| Crystal | Symmetry | Functional | Result |
|---|---|---|---|
| Y8GeSe3S3 | R-3m | DFT (r2SCAN) | shear modulus 47.6 GPa; Young's modulus 119 GPa; Poisson ratio 0.25; density 5.13 g/cm³; hydrostatic bulk modulus 78.1 GPa; universal anisotropy index 0.51 |
| Mn3Pd12Sb | P4/mmm | DFT (r2SCAN) | states at Fermi level with spin-orbit coupling 0.61 per eV per atom |
| Ca2AsN3 | Cmce | hybrid DFT (HSE06) | calculated band gap 4.02 eV |
| Na2BeSiSe4 | I-4 | DFT (r2SCAN) | hole mass (in the ab plane) 1.0 m_e; hole mass (along c) 0.42 m_e |
| C15H14O6 | P21 | r2SCAN+rVV10 | electron mass (along a) 5.5 m_e; electron mass (along b) 7.9 m_e |
| KMgP3O9 | R3 | r2SCAN shifted to the HSE06 gap | refractive index at long wavelengths 1.49; electronic permittivity 2.22; refractive index at 589 nm 1.50; birefringence at long wavelengths 0.013; birefringence at 589 nm 0.013; Abbe number 85 |
| La3Rh2Zn | P4/mmm | DFT (r2SCAN) | interband ε2 (0.5 eV) 52; interband ε2 (0.75 eV) 49; interband ε2 (1 eV) 45; interband ε2 (1.25 eV) 30; interband ε2 (1.5 eV) 28; interband ε2 (2 eV) 18 |
| Ca3CoMnO6 | C2/c | r2SCAN+U | field gradient Vzz (Co) -6.63 ×10²¹ V/m²; field gradient's asymmetry (Co) 0.04; quadrupole coupling size (Co) 67.3 MHz; highest NQR line (Co) 14.4 MHz; field gradient Vzz (Mn) -0.66 ×10²¹ V/m²; field gradient's asymmetry (Mn) 0.99 |